According to r²SCAN, cubic HfN (Fm-3m) (under uniaxial tension along [100], all other stress components relaxed) has a d(Hf–N) of the most stretched bond at tensile strain ε = 0% of 2.261 Å, a d(Hf–N) of the most stretched bond at tensile strain ε = 1% of 2.284 Å, a d(Hf–N) of the most stretched bond at tensile strain ε = 2.5% of 2.318 Å, a d(Hf–N) of the most stretched bond at tensile strain ε = 5% of 2.374 Å and a d(Hf–N) of the most stretched bond at tensile strain ε = 7.5% of 2.431 Å.